C10H10F6IN2P (space group No. 12) (under biaxial strain of -1% in the (100) plane) was studied in r2SCAN+D4 (remark: doubtful), where its me* equals 2.41 m_0.
RaCaScSbO6 (space group No. 216) was studied in GGA-PBEsol (remark: doubtful), where its me* equals 0.38 m_0.
YScO4 (space group No. 8) was studied in AM05, where its me* equals 1.59 m_0.
Within vdW-DF-cx, RbBrF2 (space group No. 166) (in the unit cell of CsBrF2) is found to have a me* of 1.34 m_0.
Within rev-vdW-DF2, ordered Sn0.25Ge0.75Se0.75Te0.25 (space group No. 6) (shear strain of +2.25% between the [010] and [100] directions) is found to have a me* of 0.19 m_0.
C5H10N10S2 (space group No. 2) was studied in rVV10 (remark: doubtful: two programs disagree under rVV10), where its me* equals 2.49 m_0.
C4H12CuN2O4 (space group P21/c) (at 2 GPa) was studied in mTASK (remark: doubtful: the run may have ended in a false, metastable or unconverged electronic or spin state), where its me* equals 5.59 m_0.
SiS2 (space group No. 20) was studied in r²SCAN, where its me* equals 0.96 m_0.
rutile SnO2 (under biaxial strain of +3% in the (100) plane) was studied in HSE, where its me* equals 0.21 m_0. Experiment gives unstrained SnO2 (P42/mnm) an electron mass of 0.3 m_e (density-of-states).
NaCu2VSe4 (space group No. 111) was studied in LDA, where its me* equals 2.55 m_0.
GaS (space group No. 166) (uniaxial strain ε = -1.2% along [11-20]) was studied in r²SCAN, where its me* equals 0.53 m_0.
double perovskite Ba2ZnWO6 (in the unit cell of Sr2ZnWO6) was studied in r2SCAN+rVV10, where its me* equals 1.46 m_0.